Compound & Space group & Case & experiment & Method & Remark & Static dielectric constant κ \\
\hline
K2TeO4 & I4/mmm, #139 & - & - & PBEsol & - & 13.4 \\
Fr2Li3IBr4 & Cm & - & - & PBEsol & - & 8.8 \\
ScAlPAs & R3m & -0.5% biaxial strain in the (11-20) plane & - & r2SCAN & - & 11.3 \\
Na2CaGeCl6 & R3, #146 & under 1 GPa & - & PBEsol & - & 10.7 \\
CuAg2C3N3S3 & Cm, #8 & - & - & PBEsol & - & 5.8 \\
Na2PbGeTeSe3 & Cm, #8 & - & - & r2SCAN & - & 30.8 \\
Ag2ScInBr6 & R3, #146 & - & - & r2SCAN & - & 14.0 \\
BNbO4 & F-43m, #216 & - & - & r2SCAN+D3(BJ) & - & 5.4 \\
BaMgB2O5 & C2 & - & - & r2SCAN+D3(BJ) & - & 7.5 \\
In2SiGeO6 & P31m & - & - & r2SCAN & - & 8.1 \\
YCuOSe & P4/nmm, #129 & - & - & r2SCAN & - & 18.9 \\
Hf2TiGeC4 & P3m1, #156 & - & - & PBEsol & doubtful & 20.9 \\
In2Al3PAs4 & I-4m2, #119 & under 2 GPa & - & r2SCAN & - & 11.4 \\
SiO2 & P21/c, #14 & - & SiO2 (phase not stated): static permittivity = 3.9 & r2SCAN & - & 3.9 \\
FrKI2 & R-3m & +1.5% biaxial strain in the (0001) plane & - & r2SCAN & - & 5.4 \\
ordered K0.75Rb0.25Cl & Cmmm, #65 & - & - & r2SCAN+D4 & - & 4.8 \\
KTlS & P3m1 & - & - & N12 & - & 10.1 \\
Rb2ZnO2 & Ibam, #72 & - & - & r2SCAN & - & 11.5 \\
RbNaSn2Cl6 & R3, #146 & keeping the KNaSn2Cl6 lattice & - & r2SCAN & - & 8.3 \\
K2ThCu2S4 & C2/m, #12 & - & - & r2SCAN & doubtful & 10.9 \\
Mg4ZnCdO6 & C2/m, #12 & - & - & r2SCAN & - & 15.5 \\
Li2SnGeSe3S & Cm, #8 & under biaxial strain of -0.8% in the (100) plane & - & r2SCAN & - & 21.4 \\
Mg3BeH4F4 & C2, #5 & - & - & r2SCAN & - & 3.3 \\
zinc-blende MgSe & F-43m & +2.4% biaxial strain in the (111) plane & - & r2SCAN+D3(BJ) & - & 6.8 \\